Computed values

formula  space group  theory  net magnetic moment [μB/atom]
rhombohedral lanthanum aluminium oxide  No. 167  DFT-r2SCAN  0.00
BiAsSe3  R3m  r2SCAN+rVV10  0.00
MgCd2Se3  Imm2  DFT-r2SCAN  0.00
LaPdIn2  Cmcm  DFT (LDA)  0.00
tungsten aluminum carbide W2AlC  No. 194  DFT-r2SCAN  0.00
Mg2Be17 intermetallic  No. 166  r2SCAN+rVV10  0.00
copper cadmium gallium sulfide CuCdGaS3  No. 9  r2SCAN+rVV10  0.00
rock-salt SrO  Fm-3m  r2SCAN0  0.00